{"compound": "L12 Ru3Nb", "space_group": "Pm-3m", "system": "DFT-r2SCAN optimised crystal structure", "method": "LAK", "ρ₀λ product (constant mean free path approximation) [×10⁻¹⁶ Ω m²]": 4.92}
{"compound": "Pt2MgCa2", "space_group": "Immm", "method": "DFT-r2SCAN", "remark": "not checked against measurements", "product of bulk resistivity and electron mean free path for current along a, with constant mean free path [×10⁻¹⁶ Ω m²]": 13.1, "ρ₀λ product along b (constant mean free path approximation) [×10⁻¹⁶ Ω m²]": 12.8, "ρλ along the c axis at constant λ [×10⁻¹⁶ Ω m²]": 20.2, "(ρ₀λ)_avg, average over transport directions, constant mean free path [×10⁻¹⁶ Ω m²]": 14.7}
{"compound": "NiNbB", "space_group": "Cmcm", "system": "r2SCAN cell and atomic positions, with b > a > c", "method": "r2SCAN + SOC", "product of bulk resistivity and electron mean free path for current along a, with constant mean free path [×10⁻¹⁶ Ω m²]": 11.8, "ρ₀λ product along b (constant mean free path approximation) [×10⁻¹⁶ Ω m²]": 31.0, "ρλ along the c axis at constant λ [×10⁻¹⁶ Ω m²]": 14.6, "product of bulk resistivity and electron mean free path ρ0λ (constant λ, conductivity averaged over directions) [×10⁻¹⁶ Ω m²]": 16.2}
{"compound": "GaV2C MAX phase", "method": "DFT-HSE06", "remark": "not checked against measurements; this method has a lower state, which isn't used", "product of bulk resistivity and electron mean free path for current along a, with constant mean free path [×10⁻¹⁶ Ω m²]": 9.98, "ρλ along the c axis at constant λ [×10⁻¹⁶ Ω m²]": 20.7, "(ρ₀λ)_avg, average over transport directions, constant mean free path [×10⁻¹⁶ Ω m²]": 12.1}
{"compound": "SnNiY", "space_group": "Pnma", "system": "r2SCAN cell and atomic positions, with c > a > b", "method": "DFT-r2SCAN", "product of bulk resistivity and electron mean free path for current along a, with constant mean free path [×10⁻¹⁶ Ω m²]": 21.9, "ρ₀λ product along b (constant mean free path approximation) [×10⁻¹⁶ Ω m²]": 11.9, "ρλ along the c axis at constant λ [×10⁻¹⁶ Ω m²]": 24.6, "product of bulk resistivity and electron mean free path ρ0λ (constant λ, conductivity averaged over directions) [×10⁻¹⁶ Ω m²]": 17.6}
{"compound": "pyrite-type SiP2", "space_group": "Pa-3", "system": "r2SCAN structure", "method": "DFT-PBEsol", "ρ₀λ product (constant mean free path approximation) [×10⁻¹⁶ Ω m²]": 29.4}
{"compound": "Zn12Lu", "space_group": "I4/mmm", "system": "DFT-r2SCAN optimised crystal structure", "method": "DFT-r2SCAN", "product of bulk resistivity and electron mean free path for current along a, with constant mean free path [×10⁻¹⁶ Ω m²]": 19.6, "ρλ along the c axis at constant λ [×10⁻¹⁶ Ω m²]": 11.0, "product of bulk resistivity and electron mean free path ρ0λ (constant λ, conductivity averaged over directions) [×10⁻¹⁶ Ω m²]": 15.5}
{"compound": "Pd5Sr", "space_group": "P6/mmm", "method": "DFT-r2SCAN", "remark": "not checked against measurements", "product of bulk resistivity and electron mean free path for current along a, with constant mean free path [×10⁻¹⁶ Ω m²]": 13.0, "ρλ along the c axis at constant λ [×10⁻¹⁶ Ω m²]": 7.28, "(ρ₀λ)_avg, average over transport directions, constant mean free path [×10⁻¹⁶ Ω m²]": 10.3}
{"compound": "ReZrSi", "space_group": "P-62m", "system": "DFT-r2SCAN optimised crystal structure", "method": "LAK", "product of bulk resistivity and electron mean free path for current along a, with constant mean free path [×10⁻¹⁶ Ω m²]": 62.2, "ρλ along the c axis at constant λ [×10⁻¹⁶ Ω m²]": 20.7, "product of bulk resistivity and electron mean free path ρ0λ (constant λ, conductivity averaged over directions) [×10⁻¹⁶ Ω m²]": 37.3}
{"compound": "rock salt TaC", "space_group": "Fm-3m", "system": "DFT-r2SCAN optimised crystal structure", "method": "DFT-HSE06", "ρ₀λ product (constant mean free path approximation) [×10⁻¹⁶ Ω m²]": 7.00}
{"compound": "SnNi2Hf2", "space_group": "P4/mbm", "system": "DFT-r2SCAN optimised crystal structure", "method": "DFT-r2SCAN", "product of bulk resistivity and electron mean free path for current along a, with constant mean free path [×10⁻¹⁶ Ω m²]": 39.1, "ρλ along the c axis at constant λ [×10⁻¹⁶ Ω m²]": 8.01, "product of bulk resistivity and electron mean free path ρ0λ (constant λ, conductivity averaged over directions) [×10⁻¹⁶ Ω m²]": 17.0}
{"compound": "Ru2YGe2", "space_group": "I4/mmm", "system": "DFT-r2SCAN optimised crystal structure", "method": "DFT-HSE06", "product of bulk resistivity and electron mean free path for current along a, with constant mean free path [×10⁻¹⁶ Ω m²]": 20.1, "ρλ along the c axis at constant λ [×10⁻¹⁶ Ω m²]": 11.1, "product of bulk resistivity and electron mean free path ρ0λ (constant λ, conductivity averaged over directions) [×10⁻¹⁶ Ω m²]": 15.8}
{"compound": "RbAu4In6", "space_group": "P-6m2", "system": "r2SCAN structure", "method": "r2SCAN + SOC", "product of bulk resistivity and electron mean free path for current along a, with constant mean free path [×10⁻¹⁶ Ω m²]": 23.8, "ρλ along the c axis at constant λ [×10⁻¹⁶ Ω m²]": 13.0, "product of bulk resistivity and electron mean free path ρ0λ (constant λ, conductivity averaged over directions) [×10⁻¹⁶ Ω m²]": 18.7}
{"compound": "Lu3Ge4", "space_group": "Cmcm", "system": "r²SCAN geometry, a < b < c setting", "method": "DFT-PBEsol", "product of bulk resistivity and electron mean free path for current along a, with constant mean free path [×10⁻¹⁶ Ω m²]": 21.6, "ρ₀λ product along b (constant mean free path approximation) [×10⁻¹⁶ Ω m²]": 33.9, "ρλ along the c axis at constant λ [×10⁻¹⁶ Ω m²]": 25.5, "product of bulk resistivity and electron mean free path ρ0λ (constant λ, conductivity averaged over directions) [×10⁻¹⁶ Ω m²]": 26.1}
{"compound": "Na2K", "space_group": "P6_3/mmc", "system": "DFT-r2SCAN optimised crystal structure", "method": "DFT-PBEsol", "remark": "a lower, magnetic state may exist", "product of bulk resistivity and electron mean free path for current along a, with constant mean free path [×10⁻¹⁶ Ω m²]": 23.3, "ρλ along the c axis at constant λ [×10⁻¹⁶ Ω m²]": 22.4, "product of bulk resistivity and electron mean free path ρ0λ (constant λ, conductivity averaged over directions) [×10⁻¹⁶ Ω m²]": 23.0}
{"compound": "YAuSi", "space_group": "P63/mmc", "system": "r2SCAN structure", "method": "DFT-HSE06", "product of bulk resistivity and electron mean free path for current along a, with constant mean free path [×10⁻¹⁶ Ω m²]": 24.3, "ρλ along the c axis at constant λ [×10⁻¹⁶ Ω m²]": 19.1, "product of bulk resistivity and electron mean free path ρ0λ (constant λ, conductivity averaged over directions) [×10⁻¹⁶ Ω m²]": 22.3}
{"compound": "GaPdLi2", "space_group": "F-43m", "method": "DFT-PBEsol", "remark": "not checked against measurements", "ρ₀λ product (constant mean free path approximation) [×10⁻¹⁶ Ω m²]": 8.16}
{"compound": "Ag4SrSb2", "space_group": "R-3m", "system": "DFT-r2SCAN optimised crystal structure", "method": "DFT-PBEsol", "product of bulk resistivity and electron mean free path for current along a, with constant mean free path [×10⁻¹⁶ Ω m²]": 48.2, "ρλ along the c axis at constant λ [×10⁻¹⁶ Ω m²]": 52.6, "product of bulk resistivity and electron mean free path ρ0λ (constant λ, conductivity averaged over directions) [×10⁻¹⁶ Ω m²]": 49.6}
{"compound": "Rh5Mg2GeB2", "space_group": "P4/mbm", "system": "DFT-r2SCAN optimised crystal structure", "method": "DFT-r2SCAN", "product of bulk resistivity and electron mean free path for current along a, with constant mean free path [×10⁻¹⁶ Ω m²]": 35.7, "ρλ along the c axis at constant λ [×10⁻¹⁶ Ω m²]": 22.0, "product of bulk resistivity and electron mean free path ρ0λ (constant λ, conductivity averaged over directions) [×10⁻¹⁶ Ω m²]": 29.6}
{"compound": "Sn2AgLi2", "space_group": "I4_1/amd", "system": "DFT-r2SCAN optimised crystal structure", "method": "DFT-HSE06", "product of bulk resistivity and electron mean free path for current along a, with constant mean free path [×10⁻¹⁶ Ω m²]": 19.8, "ρλ along the c axis at constant λ [×10⁻¹⁶ Ω m²]": 30.0, "product of bulk resistivity and electron mean free path ρ0λ (constant λ, conductivity averaged over directions) [×10⁻¹⁶ Ω m²]": 22.3}
{"compound": "ZrTe3", "space_group": "P2_1/m", "system": "r2SCAN cell and atomic positions, with c > a > b", "method": "LAK", "remark": "without dispersion, so weakly bound layers or chains may lie too far apart", "product of bulk resistivity and electron mean free path ρ0λ (constant λ, conductivity averaged over directions) [×10⁻¹⁶ Ω m²]": 44.2}
{"compound": "GaCuZr", "space_group": "P6_3/mmc", "method": "r2SCAN + SOC", "remark": "not checked against measurements; the lattice has imaginary phonons at 295 K in one or more functionals", "product of bulk resistivity and electron mean free path for current along a, with constant mean free path [×10⁻¹⁶ Ω m²]": 12.1, "ρλ along the c axis at constant λ [×10⁻¹⁶ Ω m²]": 9.07, "(ρ₀λ)_avg, average over transport directions, constant mean free path [×10⁻¹⁶ Ω m²]": 10.9}
{"compound": "Cu4Bi7S12", "space_group": "C2/m", "system": "crystal structure from r²SCAN, cell edges b, c, a in order of increasing length", "method": "r2SCAN + SOC", "product of bulk resistivity and electron mean free path ρ0λ (constant λ, conductivity averaged over directions) [×10⁻¹⁶ Ω m²]": 93.9}
{"compound": "MoSi2-type AlAu2", "system": "DFT-r2SCAN optimised crystal structure", "method": "DFT-HSE06", "remark": "the lattice has imaginary phonons at 295 K in one or more functionals", "product of bulk resistivity and electron mean free path for current along a, with constant mean free path [×10⁻¹⁶ Ω m²]": 9.83, "ρλ along the c axis at constant λ [×10⁻¹⁶ Ω m²]": 14.9, "product of bulk resistivity and electron mean free path ρ0λ (constant λ, conductivity averaged over directions) [×10⁻¹⁶ Ω m²]": 11.1}